{"compound": "In3Zr", "space_group": "I4/mmm, no. 139", "method": "anisotropic Eliashberg theory in r²SCAN", "superconducting transition temperature from anisotropic Eliashberg theory with the r2SCAN functional [K]": 0.0}
{"compound": "SnTa4C2", "space_group": "Cmcm, no. 63", "method": "anisotropic Eliashberg theory in r²SCAN", "superconducting transition temperature from anisotropic Eliashberg theory with the r2SCAN functional [K]": 3.1}